DFT results

| Formula | Symmetry | Case | Functional | Result |
|---|---|---|---|---|
| TaNbP2 | Imm2 | - | PBE | lowest ω_opt(Γ) (< 0 if imaginary) 157.3 cm^-1 |
| RbAu4Cd6 | P-6m2 | - | PET-OMat-S (machine-learned potential) | lowest ω_opt(Γ) (< 0 if imaginary) 33.35 cm^-1 |
| trigonal In2Ga3AlN6 (indium gallium aluminum nitride) | P3m1 | - | PET-MAD-S 1.6 (machine-learned potential) | lowest ω_opt(Γ) (< 0 if imaginary) 56.69 cm^-1 |
| monoclinic ordered PbI0.25Cl1.75 | Pm | - | LDA | lowest ω_opt(Γ) (< 0 if imaginary) 23.94 cm^-1; orientationally averaged electronic relative permittivity εr,∞ 6.114; long-wavelength index of refraction (isotropic average) 2.473 |
| orthorhombic CoAu2Ag intermetallic | Pmm2 | - | MACE-MPA-0 (machine-learned potential) | lowest ω_opt(Γ) (< 0 if imaginary) 50.36 cm^-1 |
| β-Ge3N4 | P63/m | -3.6% biaxial strain in the (0001) plane | PBEsol | lowest ω_opt(Γ) (< 0 if imaginary) 80.52 cm^-1; orientationally averaged electronic relative permittivity εr,∞ 5.090 |
| WC-type MoN | - | - | LDA | lowest ω_opt(Γ) (< 0 if imaginary) 520.0 cm^-1 |
| cubic Li2CuSb (lithium copper antimonide) | Fm-3m | - | PET-MAD-S 1.6 (machine-learned potential) | lowest ω_opt(Γ) (< 0 if imaginary) -51.55 cm^-1 |
| AlN | F-43m | +1% biaxial strain in the (111) plane | PBEsol | lowest ω_opt(Γ) (< 0 if imaginary) 633.1 cm^-1 |
| orthorhombic Sb3N5 | Cmcm | - | SevenNet-l3i5 (machine-learned potential) | lowest ω_opt(Γ) (< 0 if imaginary) 94.54 cm^-1 |
| orthorhombic TaNb2C3 (tantalum niobium carbide) | Amm2 | - | SevenNet-l3i5 (machine-learned potential) | lowest ω_opt(Γ) (< 0 if imaginary) 83.79 cm^-1 |
| rhombohedral ordered Sc0.5Ga0.5N | R-3m | - | r2SCAN | lowest ω_opt(Γ) (< 0 if imaginary) 138.2 cm^-1; orientationally averaged electronic relative permittivity εr,∞ 8.047; long-wavelength index of refraction (isotropic average) 2.837; ne − no -0.060 |